With r²SCAN, we obtain for cubic MgZn3Se4 (magnesium zinc selenide) (space group P-43m) a formation enthalpy of -0.99 eV/atom.
Calculations on CaSn2P2 (space group R-3m) with r2SCAN+rVV10 yield a density of states at the Fermi level with spin-orbit coupling of 0.08 per eV per atom.
Calculations on a C interstitial in C-type dysprosium oxide with r2SCAN with HSE06 band edges yield a ZPL for capture of a valence-band hole (initial charge state +1) of 3.11 eV, a structural relaxation energy after a defect of charge +1 captures a hole of 1.35 eV, a mean phonon energy ħω for hole capture at q = +1 of 74 meV, a lower-bound Huang-Rhys factor for capture of a hole by the defect with charge +1 of 18.3, a classical barrier ΔE_b for non-radiative hole capture in the +1 charge state of 0.57 eV and a luminescence peak if a centre of charge +1 captures a hole radiatively of 1.76 eV.
Calculations on a (11-20) slab of hexagonal K6CoS4 (potassium cobalt sulfide) (space group P63mc) (outermost layer K, subsurface KS) with r2SCAN+rVV10 yield a local moment on the cobalt atoms nearest the surface of 2.41 μ_B.